First-principles data

SrRuZnP (P4/nmm) by DFT-r2SCAN → real relative permittivity (n² − k²) at 633 nm -2.9, ε_2 at 633 nm 13
ScZrIr6 (P4/mmm) by DFT-r2SCAN → real relative permittivity (n² − k²) at 633 nm -3.3, ε_2 at 633 nm 27
Mg4 Mn1 N8 Nb3 (R-3m, rhombohedral) by DFT-r2SCAN → real relative permittivity (n² − k²) at 633 nm 6.1, ε_2 at 633 nm 4.3
Al3 Co1 Cu2 Hf2 Zr1 (Amm2, orthorhombic) by DFT-r2SCAN → real relative permittivity (n² − k²) at 633 nm -0.37, ε_2 at 633 nm 21
Ba3SrMg8 (R3m) by DFT-r2SCAN → real relative permittivity (n² − k²) at 633 nm -11, ε_2 at 633 nm 7.9
Pt2 Sc3 Zn1 (P-3m1, trigonal) by DFT-r2SCAN → real relative permittivity (n² − k²) at 633 nm -4.7, ε_2 at 633 nm 8.2
NP-LaPtSn by DFT-r2SCAN → real relative permittivity (n² − k²) at 633 nm 4.0, ε_2 at 633 nm 12
Ag2 Cu1 Se4 Te1 (I-4, tetragonal) by r²SCAN+rVV10 → real relative permittivity (n² − k²) at 633 nm 1.9, ε_2 at 633 nm 12